First-principles data

Crystal; Symmetry; System; Method; Remark; Seebeck coefficient S at T = 900 K and doping concentration 1e+18 cm⁻³ [μV/K]; Seebeck coefficient S at T = 900 K and doping concentration 1e+19 cm⁻³ [μV/K]; Seebeck coefficient S at T = 900 K and doping concentration 1e+20 cm⁻³ [μV/K]; Seebeck coefficient S at T = 900 K and doping concentration 1e+21 cm⁻³ [μV/K]
dittmarite-type KMgPO4·H2O; -; hole carriers; r2SCAN with spin–orbit coupling; The holes are so heavy that they may hop rather than move in bands, which the calculation assumes; 940; 742; 543; 344
SrTiSi2O7; Cmcm; electrons; HSE06 with spin–orbit coupling; -; -803; -604; -406; -204